{"compound": "SrSb₂", "space_group": "P2₁/m, #11", "system": "mobile electrons", "method": "r2SCAN + spin-orbit coupling", "remark": "The undoped crystal's own electrons and holes change the coefficient by 10 μV/K or more up to 10¹⁹ per cm³ at 300 K, up to 10²⁰ at 600 K and up to 10²⁰ at 900 K, and the second set's often at heavier doping and lower temperature too. Those values hang on the gap, and on giving electrons and holes the same relaxation time. r2SCAN usually makes a gap too narrow. HSE06 gives these bands a gap of 0.07 eV", "maximum S²σ/τ at 300 K [×10¹⁰ W/(m K² s)]": 31, "maximum S²σ/τ at 600 K [×10¹⁰ W/(m K² s)]": 77, "maximum S²σ/τ at 900 K [×10¹⁰ W/(m K² s)]": 110}